Hf₆N₁₅Sc₈Zn (space group R-3m) by DFT (r2SCAN) → formation energy -1.99 eV per atom
MoNa₂O₆Ti (space group R3) by r2SCAN+U → formation energy -2.45 eV per atom
AuCl₃Cs₄ (space group Im-3m) by DFT (r2SCAN) → formation energy -1.76 eV per atom
Ag₃S₄Ta (space group Pnma) by r2SCAN+rVV10 → formation energy -0.54 eV per atom
ScNb5Sn2 (space group P-4m2) by DFT-PBEsol → formation energy -0.20 eV per atom
B₂BeC₂ (space group Pmmn) by DFT (r2SCAN) → formation energy -0.15 eV per atom
BO₄V (space group I-4) by DFT (r2SCAN) → formation energy -2.49 eV per atom
D019 Co₃W by DFT (r2SCAN) → formation energy 0.09 eV per atom
YRh2In (space group Fm-3m) by DFT (r2SCAN) → formation energy -0.81 eV per atom
CaMn₂O₃ (space group P-3m1) by r2SCAN+U → formation energy -2.39 eV per atom
Hg2Se3S (space group P21) by r2SCAN+rVV10 → formation energy -0.08 eV per atom
Ho₈Na₆O₁₈ (space group P2₁/c) by r2SCAN0 → formation energy -2.86 eV per atom
GeRuS₄Sn₂ (space group Cc) by DFT (r2SCAN) → formation energy -0.36 eV per atom
AgGaMgSe₃ (space group Cm) by r2SCAN+rVV10 → formation energy -0.80 eV per atom
O₃PdSr₂ (space group Immm) by DFT (r2SCAN) → formation energy -2.29 eV per atom
NiO₃₆Sr₁₈Ti₈ (space group C2/m) by DFT (r2SCAN) → formation energy -3.22 eV per atom
AlTeZr (space group P4/nmm) by r2SCAN+rVV10 → formation energy -0.70 eV per atom
Cd₂Ni₃O₈ (space group C2/m) by r2SCAN+rVV10 → formation energy -1.11 eV per atom
Fe11Co5 (space group P4/mmm) by DFT (r2SCAN) → formation energy -0.15 eV per atom
La₅Pd₄S (space group Immm) by DFT-PBEsol → formation energy -1.02 eV per atom
FeHf (space group Pm-3m) by DFT (r2SCAN) → formation energy -0.14 eV per atom
Al₃H₂O₆Pt (space group P-3m1) by DFT (r2SCAN) → formation energy -2.38 eV per atom
IrLiNb₆ (space group Pm-3) by DFT (r2SCAN) → formation energy -0.09 eV per atom
CoFeNi₄ (space group C2/m) by DFT (r2SCAN) → formation energy -0.06 eV per atom